First-principles data

According to r2SCAN meta-GGA, BiRh3O6 in Cmmm has an interband ε2 (3 eV) of 9.8 and an interband ε2 (5 eV) of 6.7.